Q: What does r2SCAN meta-GGA give for Sc3Ru3GeSi2 (P-62m)?
A: The mean Bader basin volume V_Bader of Sc is 10.1 Å^3, the mean Bader basin volume V_Bader of Ru is 19.8 Å^3, the mean Bader basin volume V_Bader of Ge is 14.0 Å^3 and the mean Bader basin volume V_Bader of Si is 19.0 Å^3.

Task: estimate the r2SCAN+rVV10 result for Cs2Au2GeS4 (Fddd).
Answer: mean Bader basin volume V_Bader of Cs 36.4 Å^3, mean Bader basin volume V_Bader of Au 28.1 Å^3, mean Bader basin volume V_Bader of Ge 12.7 Å^3 and mean Bader basin volume V_Bader of S 29.0 Å^3

Q: What does r2SCAN+rVV10 give for GaSnSe3 (Cmc21)?
A: The mean Bader basin volume V_Bader of Ga is 15.1 Å^3, the mean Bader basin volume V_Bader of Sn is 19.6 Å^3 and the mean Bader basin volume V_Bader of Se is 32.5 Å^3.

Task: estimate the r2SCAN+rVV10 result for CsMnBi (P4/nmm).
Answer: mean Bader basin volume V_Bader of Cs 40.7 Å^3, mean Bader basin volume V_Bader of Mn 18.4 Å^3 and mean Bader basin volume V_Bader of Bi 46.3 Å^3

Q: What does r2SCAN+rVV10 give for InGa2AlSe6 (C2/c)?
A: The mean Bader basin volume V_Bader of In is 16.6 Å^3, the mean Bader basin volume V_Bader of Ga is 14.5 Å^3, the mean Bader basin volume V_Bader of Al is 6.0 Å^3 and the mean Bader basin volume V_Bader of Se is 30.7 Å^3.

Q: What does r2SCAN+U give for LiFeBO3 (P1)?
A: The mean Bader basin volume V_Bader of Li is 3.0 Å^3, the mean Bader basin volume V_Bader of Fe is 10.7 Å^3, the mean Bader basin volume V_Bader of B is 1.5 Å^3 and the mean Bader basin volume V_Bader of O is 14.5 Å^3.

Task: estimate the r2SCAN+rVV10 result for YSb2 (Cmce).
Answer: mean Bader basin volume V_Bader of Y 16.8 Å^3 and mean Bader basin volume V_Bader of Sb 33.0 Å^3

Q: What does r2SCAN+rVV10 give for C14H14Br2N4Pb (P2/c)?
A: The mean Bader basin volume V_Bader of Pb is 24.5 Å^3, the mean Bader basin volume V_Bader of C is 10.4 Å^3, the mean Bader basin volume V_Bader of N is 15.4 Å^3, the mean Bader basin volume V_Bader of H is 6.6 Å^3 and the mean Bader basin volume V_Bader of Br is 40.0 Å^3.